Simulation summary

4H-carborundum, sulfur–fluorine defect pair (S_C–Fᵢ), 4H phase, S = 1/2 center at the C h site, net charge 0 e, local symmetry close to Cs
functional: DFT-HSE06
remark: probably depends on the cell's size
net spin on all the C atoms: 0.26 electrons
net spin on all the F atoms: 0.00 electrons
net spin on all the S atoms: 0.02 electrons
net spin on all the Si atoms: 0.71 electrons

diamond (carbon), nitrogen–sulfur defect pair (N_C–S_C), defect charge +2, electron spin 1/2, point symmetry close to C_3v
functional: r2SCAN on HSE06 geometries
net spin on all the C atoms: 0.19 electrons
net spin on all the N atoms: 0.45 electrons
net spin on all the S atoms: 0.37 electrons

m-hafnium(IV) oxide, carbon–lanthanum defect pair (C_O–La_Hf), q = +2, S = 1/2, 3-fold coordinated O site with a mean Hf–O distance of 2.08 Å, approximate C1 symmetry
functional: r2SCAN on HSE06 geometries
net spin on all the C atoms: 0.62 electrons
net spin on all the Hf atoms: 0.09 electrons
net spin on all the La atoms: 0.01 electrons
net spin on all the O atoms: 0.28 electrons